{"formula": "ScTe", "sg": "P4/nmm", "case": "(110) surface, 11.3 Å film", "xc": "BEEF-vdW", "calculated band gap [eV]": 0.00}
{"formula": "YScO2(11-20)", "sg": "R-3m", "case": "10.6 Å film", "xc": "HSE06", "calculated band gap [eV]": 0.00}
{"formula": "ordered Hf0.5Ti0.5NbO4(010)", "sg": "Imm2", "case": "10.1 Å film", "xc": "PBEsol", "calculated band gap [eV]": 0.00}
{"formula": "Ti2Nb2CN3(110)", "sg": "P4mm", "case": "4.3 Å film", "xc": "HSE06", "calculated band gap [eV]": 0.00}
{"formula": "Mg4RhPd2Au(11-20)", "sg": "R-3m", "case": "8.9 Å film", "xc": "HSE06", "calculated band gap [eV]": 0.00}
{"formula": "Rb2ReCl6(111)", "sg": "Fm-3m", "case": "11.5 Å film", "xc": "HSE06", "remark": "not the ground state", "calculated band gap [eV]": 3.03}
{"formula": "GaAl4N2As3(11-20)", "sg": "R3m", "case": "3.7 Å film", "xc": "HSE06", "remark": "doubtful: the cells may differ in a second way, such as a distortion that only some of them made, so their differences needn't come from the stated change", "calculated band gap [eV]": 2.53}
{"formula": "Pt6NiZn2", "sg": "Fmmm", "xc": "HSE06", "calculated band gap [eV]": 0.00}